Calculated properties

Task: estimate the ωB97M-V/SMD//B3LYP-D4 result for Ti–O bond cleavage in Ti(OH)2F-OTi(OH)3 (a cluster model of TiO2) by OH⁻ in aqueous solution (3 extra explicit H2O, [etchant] = 1 M, hydrolysis pathway) (remark: this method missed its lab check; the metal has fewer neighbors than in many solids, so may react far more easily than its film; the metal may hold too few waters; ωB97M-V's barriers on metals are below measured ones; forms with a further bridge, which can be much lower, were left out).
Answer: Gibbs energy barrier at 25 °C (largest rise from the reactants or any minimum reached first) 41.0 kJ/mol and log10 of the Eyring rate per bond in s⁻¹ (25 °C, 1 mol/L of etchant) 5.6

Task: estimate the r²SCAN result for Cu_Al at the unstable stacking fault (USF) of the [001](110) slip system in ruthenium aluminide (Pm-3m) (remark: this method probably overstates the magnetism).
Answer: Bader charge of Cu (on the site nearest the fault plane) -0.01 e, distance from Cu to its nearest atom (on the site nearest the fault plane) 2.433 Å, Bader charge of Cu (far from the fault) 0.06 e and distance from Cu to its nearest atom (far from the fault) 2.556 Å

Q: What does HSE06 on r2SCAN+rVV10 geometries give for NaCl-type ZnO with Mg substituting 25% of the cations (fully relaxed, single Zn36Mg12O48 SQS) (remark: the same calculation in r2SCAN+rVV10 missed its lab check)?
A: The energy relative to the wurtzite phase is 150.1 meV per formula unit.

Task: estimate the ωB97M(2)//PBE0-D3(BJ) result for the gas-phase reaction Ti(OH)(OMe)3 → Ti(OH)(OMe)2 + OMe (remark: not checked against measurements).
Answer: bond dissociation enthalpy at 298 K 391.8 kJ/mol

Q: What does rev-vdW-DF2 on r2SCAN+rVV10 geometries give for one Li atom on defect-free freestanding single-layer 1T-ZrS2 (remark: the same calculation in r2SCAN+rVV10 missed its lab check; may not be converged)?
A: The energy relative to the free atom (at the transition state for passing through) is 0.35 eV.

Task: estimate the PBEsol ΔSCF on r2SCAN+rVV10 geometries result for a Ge atom (in GeH2; bonded to 2 H, and to 2 Ir of the surface) of reacted GeH4 (split into GeH2 (on Ir) and 2 × H (on Ir)) on p(2×2)-O/Ir(111) (0.25 ML, fcc hollow) (adsorbate coverage of 0.98 per nm²) (remark: not checked against measurements; a 3p hole stands in for the 3d one; other products may be lower).
Answer: core-level Ge 3d5/2 binding-energy shift (relative to Ge bonded to 4 H in gaseous GeH4, after adding the adsorbate-free surface's work function) -1.99 eV

Q: What does r2SCAN with spin–orbit coupling + Boltzmann transport with a constant relaxation time give for B2 AuZn (Pm-3m) (r2SCAN structure) (remark: the same calculation in r2SCAN missed its lab check on Hall coefficients for a constant mean free path; the lattice has imaginary phonons at 295 K in one or more functionals)?
A: The ordinary weak-field Hall coefficient at 295 K (negative if electron-like) is 0.083 ×10⁻¹⁰ m³/C.

Q: What does rev-vdW-DF2 give for H at a subsurface interstitial site of Cu(111) (adsorbate density 15.8 H nm⁻² (8/cell), lowest-energy position of the weakest-bound atom for depths from 2.15 to 4.3 Å, remaining adsorbates on the surface)?
A: The largest displacement of a host atom (in the cell, from all its H atoms together) is 0.23 Å and the strain energy of the host lattice (in the cell, from all its H atoms together) is 0.31 eV.